DFT results

Q: What does ωB97M-V/C-PCM//B3LYP-D4 give for the aqueous reaction H2O2 + H16GeSi9 (SMILES [SiH2]1[SiH]2[SiH2][SiH]3[SiH2][SiH]1[SiH2][GeH]([SiH2]2)[SiH2]3) → H2O + H16GeOSi9 (SMILES [O]1[SiH2][SiH]2[SiH2][SiH]3[SiH2][SiH]([SiH2]2)[SiH2][GeH]1[SiH2]3) (pure water as a continuum only, non-dissociated solutes at 1 mol/L) (remark: checked against only a few measurements)?
A: The G(products) − G(reactants) at 25 °C is -393.1 kJ/mol.

Q: What does ωB97M-V/SMD//B3LYP-D4 give for the solution-phase reaction H2SO4 + Mo(O)2(OH)(OMo(O)2(OH)) = S(O)2(OH)(OMo(O)2(OH)) + Mo(O)2(OH)2 (forward direction, solvent: water) (pure water as a continuum only, non-dissociated solutes at 1 mol/L) (remark: checked against only a few measurements)?
A: The G(products) − G(reactants) at 25 °C is 17.0 kJ/mol and the Eel(products) − Eel(reactants) is 21.6 kJ/mol.

Q: What does DLPNO-CCSD(T)/CBS//B3LYP-D4 plus ωB97M-V/SMD solvation give for the solution-phase reaction H3PO4 + SiH3(OSiH3) → P(O)(OH)2(OSiH3) + SiH3(OH) (solvent: water) (pure water as a continuum only, non-dissociated solutes at 1 mol/L) (remark: checked against only a few measurements)?
A: The G(products) − G(reactants) at 25 °C is 8.5 kJ/mol.

Q: What does PBE0-D3(BJ)/SMD//B3LYP-D4 give for the aqueous reaction H3PO4 + SiF(OH)(OSiH3)2 → SiF(OH)(OSiH3)(OP(O)(OH)2) + SiH3(OH) (undissociated molecules at 1 mol/L in pure water, no explicit solvent) (remark: checked against only a few measurements)?
A: The G(products) − G(reactants) at 25 °C is 15.1 kJ/mol.

Q: What does DLPNO-CCSD(T)/CBS//B3LYP-D4 plus ωB97M-V/SMD solvation give for the solution-phase reaction H2O + GaCl2(AsH2)(H2O) → AsH3 + GaCl2(OH)(H2O) (solvent: water) (pure water as a continuum only, non-dissociated solutes at 1 mol/L) (remark: checked against only a few measurements)?
A: The G(products) − G(reactants) at 25 °C is 4.1 kJ/mol.

Task: estimate the LC-ωPBE-D3(BJ)/SMD//B3LYP-D4 result for the solution-phase reaction Si(OH)(NH2)2(NHSiH3) + H2O → SiH3(NH2) + Si(OH)2(NH2)2 (solvent: water) (pure water as a continuum only, non-dissociated solutes at 1 mol/L) (remark: checked against only a few measurements).
Answer: G(products) − G(reactants) at 25 °C -36.2 kJ/mol

Task: estimate the DLPNO-CCSD(T)/CBS//B3LYP-D4 plus ωB97M-V/SMD solvation result for the aqueous reaction H2O + P(O)(OH)2(OB(OH)2) → H3PO4 + B(OH)3 (undissociated molecules at 1 mol/L in pure water, no explicit solvent) (remark: checked against only a few measurements).
Answer: G(products) − G(reactants) at 25 °C -16.2 kJ/mol

Task: estimate the LC-ωPBE-D3(BJ)/SMD//B3LYP-D4 result for the solution-phase process Si(NH2)3(N(CH3)(SiH3)) + H2O → SiH3(NHCH3) + Si(OH)(NH2)3 (solvent: water) (pure water as a continuum only, non-dissociated solutes at 1 mol/L) (remark: checked against only a few measurements).
Answer: G(products) − G(reactants) at 25 °C -44.5 kJ/mol

Q: What does DLPNO-CCSD(T)/CBS//B3LYP-D4 plus ωB97M-V/SMD solvation give for the conversion of H2O + Si(OH)3(CH(SiH3)2) to Si(OH)4 + SiH3(CH2SiH3) in water (pure water as a continuum only, non-dissociated solutes at 1 mol/L) (remark: checked against only a few measurements)?
A: The G(products) − G(reactants) at 25 °C is -92.4 kJ/mol.

Task: estimate the DLPNO-CCSD(T)/CBS//B3LYP-D4 plus ωB97M-V/SMD solvation result for the conversion of HF + SiF3(CH(SiH3)2) to SiF4 + SiH3(CH2SiH3) in water (pure water as a continuum only, non-dissociated solutes at 1 mol/L) (remark: checked against only a few measurements; the continuum hydrates HF too weakly).
Answer: G(products) − G(reactants) at 25 °C -99.7 kJ/mol

Task: estimate the PBE0-D3(BJ)/SMD//B3LYP-D4 result for the aqueous reaction H3PO4 + SiF2(OH)(OSiF3) → SiF3(OP(O)(OH)2) + SiF2(OH)2 (undissociated molecules at 1 mol/L in pure water, no explicit solvent) (remark: checked against only a few measurements).
Answer: G(products) − G(reactants) at 25 °C 13.6 kJ/mol

Task: estimate the DLPNO-CCSD(T)/CBS//B3LYP-D4 plus ωB97M-V/SMD solvation result for the solution-phase reaction HF + Ge(OH)3(NHGeH3) → GeH3(NH2) + GeF(OH)3 (solvent: water) (pure water as a continuum only, non-dissociated solutes at 1 mol/L) (remark: checked against only a few measurements; the continuum hydrates HF too weakly).
Answer: G(products) − G(reactants) at 25 °C -31.4 kJ/mol

Q: What does DLPNO-CCSD(T)/CBS//B3LYP-D4 plus ωB97M-V/SMD solvation give for the conversion of H2O + Zr(OH)3(OZrF(OH)2) to ZrF(OH)3 + Zr(OH)4 in water (pure water as a continuum only, non-dissociated solutes at 1 mol/L) (remark: checked against only a few measurements)?
A: The G(products) − G(reactants) at 25 °C is 15.4 kJ/mol.

Task: estimate the ωB97M-V/C-PCM//B3LYP-D4 result for the aqueous reaction CH3C(O)OOH + Si(OH)(GeH3)(SiH3)2 → CH3COOH + Si(OH)(SiH3)2(OGeH3) (undissociated molecules at 1 mol/L in pure water, no explicit solvent) (remark: checked against only a few measurements).
Answer: G(products) − G(reactants) at 25 °C -442.9 kJ/mol

Task: estimate the ωB97M-V/SMD//B3LYP-D4 result for the aqueous reaction CH3C(O)OOH + GeHF2(GeH3) → CH3COOH + GeF2(OH)(GeH3) (undissociated molecules at 1 mol/L in pure water, no explicit solvent) (remark: checked against only a few measurements).
Answer: G(products) − G(reactants) at 25 °C -389.4 kJ/mol and Eel(products) − Eel(reactants) -395.0 kJ/mol

Task: estimate the LC-ωPBE-D3(BJ)/SMD//B3LYP-D4 result for the solution-phase reaction Si(NH2)3(NHBH2) + H2O → BH2(NH2) + Si(OH)(NH2)3 (solvent: water) (pure water as a continuum only, non-dissociated solutes at 1 mol/L) (remark: checked against only a few measurements).
Answer: G(products) − G(reactants) at 25 °C -55.7 kJ/mol